K5H3F2 (C2/m), (110) facet, 14.6 Å film by HSE => electron affinity 0.76 eV